DFT results

According to r2SCAN, Mg at the Σ7 (321)/[1̄11] symmetric tilt GB in bcc Mo (one solute atom per 0.93 nm²) (remark: only its sign was checked against measurements) has a change in ideal work of separation per segregant atom, Rice-Wang thermodynamic model, segregant remaining at its as-fractured site (negative if embrittling) of -0.65 eV and a segregation-induced change in ideal work of fracture per unit area, solute staying at its as-cleaved site of -0.11 J m-2.
According to LDA, monoclinic Hf₀.₅Zr₀.₅O₂ (P21/c) missing 3.12% of its O atoms, with the resulting vacancies uncompensated (stress-free, one quasi-random Hf16Zr16O62 cell) (remark: not checked against measurements) has a shortest edge length of the pseudo-cubic unit cell of 5.057 Å, a bpc (apc ≤ bpc ≤ cpc) of 5.167 Å and a longest edge of the pseudocubic cell of 5.202 Å.
According to transition-state theory on rev-vdW-DF2//r²SCAN+rVV10, the reaction iPrOH → OiPr* + H* (by O-H scission; iPrOH = isopropanol) on bare W(110) (1.13 nm² cell, gas at 10 Pa) (remark: this method missed its lab check on sticking probabilities) has an Arrhenius activation energy of the surface reaction starting from the adsorbed state at 250 °C of 0.13 eV, a decadic logarithm of the rate coefficient in s⁻¹ for reaction out of the adsorbed state at 250 °C of 11.1, a log10 of the back-reaction rate constant in s⁻¹ at 250 °C of -3.5 and a log10 of the reaction probability at 250 °C of 0.0.
At the TASK level, In-site Al near the a-Al₂O₃/a-In₃GaZn₂O₈ interface (2.3 Å into the amorphous In3GaZn2O8 from interface 1) (remark: one site in one model; shallow levels aren't counted) shows a stable defect charge from VBM to CBM of amorphous In₃GaZn₂O₈ of 0.00 e.